InGaZnO<sub>4</sub> (amorphous, quench rate = 3 K/ps), Ga atom (bonded to 4 O; 3.78 Å from the defect) at interstitial H (charge -1; as H on metal; nearest metals Zn at 1.6 Å, In at 1.8 Å, In at 3.4 Å, In at 3.4 Å and Zn at 3.4 Å) / LAK on r2SCAN geometries (remark: such values missed their lab check; a learned potential made the glass; usually not the lowest form at this charge; includes a lasting rearrangement of the glass) / C_Q(⁷¹Ga) 8.3 MHz